First-principles data

crystal & space group & theory & reflectance (450 nm) [%] & reflectance (550 nm) [%] & reflectance (633 nm) [%] & reflectance (650 nm) [%] \\
\hline
Y2PtAuIn4 & Amm2 & r2SCAN & 54 & 56 & 59 & 59 \\
lonsdaleite-type tin & - & r2SCAN & 59 & 50 & 47 & 46 \\